Computed values

At the r2SCAN+D3(BJ)-ATM level, CaTeO4 (space group P2/c) (on the lattice of CaWO4) shows a softest optical mode frequency at q = 0 (negative if unstable) of 81.53 cm^-1, a mean clamped-ion dielectric constant of 3.564 and a zero-frequency electronic refractive index (directional average) of 1.888.

According to PET-OMAD-S (machine-learned potential), orthorhombic AgRuMo4W2 (space group Pmmm) has a ΔHf of 0.25 eV/atom.